First-principles data

Formula	Space group	System	Functional	Remark	²⁹Si isotropic hyperfine coupling constant [MHz]	Anisotropic HF interaction constant b for ²⁹Si (defined by A∥ = a + 2b) [MHz]
β-Si3N4	No. 176	Si monovacancy (V_Si), charge 0, spin 1, about Cs symmetry, nucleus: Si with 4 N at 1.73 to 1.74 Å, 4.38 Å from the atom with the most spin, mean of 2 alike	DD-PBE0 on HSE06 geometries	the isotropic part lacks core polarization	-2.16	-0.39
diamond cubic Si	Fd-3m	S on Si's site next to interstitial Cl, charge 0, spin 1/2, about Cs symmetry, nucleus: Si with 4 Si at 2.35 to 2.36 Å, 5.57 Å from the atom with the most spin	PBEsol on HSE06 geometries	the isotropic part lacks core polarization	-36.6	-1.40
alpha-quartz SiO2	No. 154	Ag replacing Si (Ag_Si), charge -2, spin 1/2, about C2 symmetry, nucleus: Si with 4 O at 1.56 to 1.65 Å, 3.16 Å from the atom with the most spin, mean of 2 alike	HSE06 hybrid DFT	the isotropic part lacks core polarization	3.06	-1.04
4H-SiC	P63mc	In on Si's site, 4H polytype, charge 0, spin 1/2, on the hexagonal site of Si, about C1 symmetry, nucleus: Si with 4 C at 1.86 to 1.89 Å, 5.01 Å from the atom with the most spin	PBEsol on HSE06 geometries	rough, as it's sensitive to the k-mesh; the isotropic part lacks core polarization	8.91	-2.13